a-GaZnO (Ga:Zn = 5:1), O atom (bonded to 1 Ga and 2 Zn; 3.59 Å from the defect) at interstitial H (charge +1; as a hydroxyl; nearest metals Zn at 2.4 Å, Ga at 2.6 Å, Ga at 2.6 Å, Zn at 2.8 Å and Zn at 2.8 Å) by LAK on r2SCAN geometries (remark: such values missed their lab check; a learned potential made the glass) => ¹⁷O quadrupole coupling constant (C_Q) 5.97 MHz